DFT results

Compound; Case; Method; Remark; Shortest bond length of the N atom, to O, charge state +4 [Å]; Q(N) from IAO analysis, charge state +4 [e]; Highest Hirshfeld atomic spin density, on N, q = +4 [Bohr magnetons]
V_O with added N near the a-Al₂O₃/a-InGa₃Zn₂O₈ interface; at a depth of 0.8 Å in amorphous InGa₃Zn₂O₈ from interface 2; HSE; "one site in one model; the passivant doesn't stay bonded at the defect"; 1.323; 0.13; 0.63